First-principles data

Ta(HN(CH3)2)(NH2) adsorbed on N-terminated ε-TaN(10-11) was studied in rev-vdW-DF2, where its shortest bond from adsorbate Ta to surface N equals 2.03 Å, its shortest bond from adsorbate Ta to surface Ta equals 2.83 Å, its shortest bond from adsorbate N to surface Ta equals 2.44 Å, its longest Ta-N bond length within the adsorbate equals 2.29 Å and its C-N bond length within the adsorbate equals 1.48 Å.